Calculated properties

r2SCAN meta-GGA run on a Si vacancy near the interface of Si4O5N2 on Si(001), 3.4 Å into the Si from interface 1, at a site bonded to 4 Si (remark: one site in one model; one charge is only metastable; a nearby site is lower; a lower state of another sort isn't counted; a broken-symmetry spin state; the same calculation in HSE06 missed its lab check) finished: energy of the +1/0 charge transition level above the valence-band maximum of silicon = -0.10 eV
r2SCAN meta-GGA run on N on Si's site with added H near the interface of SiO2 on Si(001) (model 2), 0.8 Å into the amorphous SiO2 from interface 1 (remark: one site in one model; one charge is only metastable; includes a wider rearrangement of the stack; the same calculation in HSE06 missed its lab check) finished: energy of the -1/-2 charge transition level above the valence-band maximum of silicon = 0.92 eV
HSE06 hybrid DFT run on a Si vacancy near the interface of HfO2/SiO2 on Si(110), 4.4 Å into the Si from interface 1, the upper (110) face of Si against SiO2, at a site bonded to 4 Si (remark: one site in one model; a nearby site is lower; a lower state of another sort isn't counted; this method missed its lab check) finished: energy of the -1/-2 charge transition level above the valence-band maximum of silicon = 0.91 eV, (-1/-2) charge transition level below the CBM of Si = 0.22 eV, -1/-2 trap level above the valence band edge of amorphous SiO2 = 4.46 eV, trap depth below the conduction band of amorphous SiO2, -1/-2 transition = 3.01 eV, -1/-2 trap level above the valence band edge of amorphous HfO2 = 3.78 eV, trap depth below the conduction band of amorphous HfO2, -1/-2 transition = 1.78 eV